{"formula": "interstitial H near the interface of amorphous HfO2 on amorphous SiO2", "case": "0.8 Å into the amorphous HfO2 from interface 1, bonded to 1 O at charge +1, bonded to 2 Hf at charge -1", "xc": "DFT-r2SCAN", "remark": "one site in one model; a metastable level in HSE06; the H stays a proton, with its electrons on the stack's own atoms; the same calculation in HSE06 missed its lab check", "(+1/0) charge transition level above the VBM of amorphous HfO2 [eV]": 4.07, "(0/-1) charge transition level above the VBM of amorphous HfO2 [eV]": 1.55}
{"formula": "V_O near the a-HfO2/a-Al2O3 interface", "case": "0.9 Å into the amorphous Al2O3 from interface 1, at a site bonded to 2 Al + 1 Hf", "xc": "DFT-HSE06", "remark": "one site in one model; a metastable level; a lower structure may be missing; this method missed its lab check", "(+2/+1) charge transition level above the VBM of amorphous HfO2 [eV]": 3.96, "(+2/+1) charge transition level below the CBM of amorphous HfO2 [eV]": 1.59, "(+2/+1) charge transition level above the VBM of amorphous Al2O3 [eV]": 4.08, "(+2/+1) charge transition level below the CBM of amorphous Al2O3 [eV]": 1.36}